Simulation summary

With BEEF-vdW, we obtain for Mo3NP [Cmcm] (remark: doubtful: it includes the strain energy of another functional's geometry) a formation energy of -0.27 eV/atom.
Calculations on La2S2Te [P-3m1] with DFT-HSE06 yield a formation energy of -2.28 eV/atom.
With MACE-MPA-0 (machine-learned potential), we obtain for Hf3TaNi4 [P4/mmm] a formation energy of -0.34 eV/atom.
Calculations on Hf2Nb3N4 [P-3m1] with rVV10 (remark: doubtful: it includes the strain energy of another functional's geometry) yield a formation energy of -1.30 eV/atom.
With PET-OMat-S (machine-learned potential), we obtain for Ti3PtB4 [Pmmm] a formation energy of -0.98 eV/atom.
Calculations on Na2LaSbTe3S [Pm] with AM05 (remark: doubtful: it includes the strain energy of another functional's geometry) yield a formation energy of -1.00 eV/atom.
With GAM, we obtain for SrLaCu2Al12 [I4/mmm] (remark: doubtful: it includes the strain energy of another functional's geometry) a formation energy of 0.23 eV/atom.
With DFT-PBEsol, we obtain for Ba2Al2O5 [Immm] a formation energy of -2.70 eV/atom.